First-principles data

formula; symmetry; case; functional; result
β-Si3N4; P63/m; +2.25% shear strain between [0001] and [1-100]; PBEsol; "energy relative to the unstrained structure 1.597 meV atom⁻¹; σ_shear 2.172 GPa"
rhombohedral K4ZnSb2; R-3m, rhombohedral; +2% (10-10) biaxial strain; r2SCAN; "energy relative to the unstrained structure 3.295 meV atom⁻¹; mean in-plane stress (negative in compression) 0.598 GPa"
ordered chalcopyrite ZnSnP2; -; +1.6% (100) biaxial strain; r2SCAN; "energy relative to the unstrained structure 4.021 meV atom⁻¹; mean in-plane stress (negative in compression) 1.746 GPa"
α-GaN; -; shear strain of +1.5% between the [0001] and [1-100] directions; r2SCAN; "energy relative to the unstrained structure 0.772 meV atom⁻¹; σ_shear 1.446 GPa"